First-principles data

| crystal | system | method | remark | result |
|---|---|---|---|---|
| amorphous In-Ga-Zn oxide (In:Ga:Zn = 1:3:6) | O atom (bonded to 1 Ga and 3 Zn at 1.92 to 2.08 Å), defect-free, quenched sample 5 | DFT (r2SCAN) | such values missed their lab check; a learned potential made the glass | oxygen-17 quadrupolar coupling C_Q 2.51 MHz; EFG asymmetry parameter η 0.29 |
| F-doped Σ7 (0001) twist grain boundary of hcp Ru | Ru-site substitution, solute areal density 0.75 nm⁻² | r²SCAN + Landauer transport | this method missed its lab check on pure metals' clean boundaries; may not be converged | Δγ_GB (specific resistance change from the clean GB) -0.005 fΩ m²; area-specific resistance 0.622 fΩ m²; average electron reflection coefficient 51.2 %; specific Landauer conductance (per unit area) 0.8229 ×10¹⁵ S/m² |